Computed values

Formula & System & Theory & Remark & Result \\
\hline
cubic GaP & N–vacancy complex ($\mathrm{N_{P}}$–$\mathrm{V_{P}}$), defect charge +3, Cs point symmetry & PBEsol at r²SCAN's lattice & - & bond length N-Ga (the shortest at the defect, 64-site cell, one k-point) 1.951 Å \\
In-Ga-Zn oxide (amorphous, 1:1:4 metal atomic ratio) & O atom (of a hydroxyl; neighbours Zn at 2.04 Å (which has 5 O), Zn at 2.04 Å (4 O), Zn at 2.09 Å (4 O); H at 1.002 Å; 1.0 Å from the defect) at interstitial H (charge -1; as a hydroxyl; nearest metals Zn at 2.3 Å, Zn at 2.5 Å, Zn at 2.5 Å, Zn at 2.6 Å and Ga at 2.9 Å) & LAK on r²SCAN geometries & such values missed their lab check; a learned potential made the glass; it may ionize in a larger cell; metals trap two of the electrons, and in HSE06 such forms are almost never as stable as charge +1; includes a lasting rearrangement of the glass; the sign means little, as η is near 1 & quadrupole coupling C_Q of ¹⁷O -3.91 MHz; field-gradient asymmetry η 0.96 \\
otherwise H-passivated (110) surface of Si & band of the bend of SiH bonded to three Si (2 modes per cell) at the reacting site before the step Cl* + H* → HCl(g) (at two top atoms that face each other across a trough (Ge-Cl and Ge-H)), cell area 1.3 nm² & r²SCAN+rVV10 & - & harmonic wavenumber of the band's lowest mode 616 cm-1; harmonic wavenumber of the band's highest mode 633 cm-1 \\
missing W atom near the interface between an h-BN overlayer and monolayer WSe$_{2}$ & z = 3.2 Å into the ML WSe$_{2}$ from interface 2, site with 6 Se nearest neighbours & r²SCAN+rVV10 & one site in one model; one charge is only metastable; includes a wider rearrangement of the stack; not converged with the cell's size; the same calculation in HSE06 missed its lab check & transition level above valence band of monolayer WSe2 (+1/0) -0.21 eV \\
reaction Ni(tmeda)Cl2* → Ni(tmeda)Cl* + Cl* on Ni/Si-terminated NiSi(111) precovered with 2.6 N(CH3)2 per nm² & 1.54 nm² cell, tmeda: tetramethylethylenediamine & harmonic transition-state theory on r²SCAN+rVV10//rev-vdW-DF2 & the same calculation in rev-vdW-DF2 missed its lab check on clean surfaces' barriers; the barrier may be too high, as the path starts above the reactants' lowest state; any barrier to entering the layer is left out; may be too fast, as any rise to the separated fragments isn't counted; may be bound too weakly, as this method favours another spin & log10 of the reaction probability per collision from the gas (300 °C, if the layer doesn't block it) -4.0 \\
first transition state in the aqueous cleavage of the Si-O bond of Si(OSiH3)3-OH (a cluster model of SiO2) by water (helped by H2PO4⁻) & 3 further explicit waters, etchant at 1 mol/L, associative path; at this point: Si-O forms & B3LYP-D4/C-PCM & - & Si-O distance (bond to the leaving group) 1.667 Å; magnitude of the imaginary frequency 99 cm-1; Si-O distance (forming bond) 2.330 Å; angle between the forming bond and the bond to the leaving group 80 degrees \\
H diffusion along the coincidence interface of Cu(111) with Ta-terminated trigonal Ta2N(0001) & 13:9 supercell match, relative rotation 13.9°, with the strain (-1.2% and -1.2%) applied to Ta$_{2}$N & r2SCAN & this method missed its lab check; an idealized interface & segregation energy from its most stable site in bulk Cu (negative if bound) -0.50 eV \\
In-Ga-Zn oxide (amorphous, 1:3:6 metal atomic ratio) & Zn atom (bonded to 3 O; to 4 O without the defect; 2.40 Å from the defect) at an O vacancy (charge 0; the missing O was bonded to 2 Ga and 1 Zn; nearest metals Ga at 1.5 Å, Ga at 1.6 Å, Zn at 2.4 Å, Ga at 3.3 Å and Zn at 3.5 Å) & r2SCAN & not checked against measurements; a learned potential made the glass; with the core hole its sign may differ & initial-state Zn 1s binding-energy shift (relative to its element's mean in the defect-free film) 0.91 eV; initial-state Zn 1s binding-energy shift (relative to the same atom without the defect) 1.06 eV \\